{"formula": "BN (boron nitride)", "sg": "F-43m, cubic", "case": "carbon-carbon pair (C_N–C_N), q = 0", "xc": "DFT (r2SCAN)", "remark": "such values missed their lab check, which had only other elements", "initial-state ΔBE(B 1s) vs. defect-free crystal (single atom at r = 1.2 Å from defect center) [eV]": -0.60, "initial-state chemical shift of the B 1s binding energy with respect to the defect-free host, averaged over 4 atoms located 2.0 Å from the center of the defect [eV]": -1.03, "initial-state chemical shift of the B 1s binding energy with respect to the defect-free host, averaged over 2 atoms located 2.7 Å from the center of the defect [eV]": 0.13}
{"formula": "cubic BAs", "sg": "F-43m", "case": "As on B's site next to interstitial H, charge +1", "xc": "DFT (r2SCAN)", "remark": "such values missed their lab check, which had only other elements; one k-point can split like atoms by about 0.3 eV", "initial-state ΔBE(B 1s) vs. defect-free crystal (single atom at r = 2.1 Å from defect center) [eV]": 0.25, "initial-state chemical shift of the B 1s binding energy with respect to the defect-free host, averaged over 2 atoms located 2.2 Å from the center of the defect [eV]": 0.26, "initial-state chemical shift of the B 1s binding energy with respect to the defect-free host, averaged over 3 atoms located 3.9 Å from the center of the defect [eV]": 0.27, "initial-state chemical shift of the B 1s binding energy with respect to the defect-free host, averaged over 5 atoms located 4.1 Å from the center of the defect [eV]": 0.49}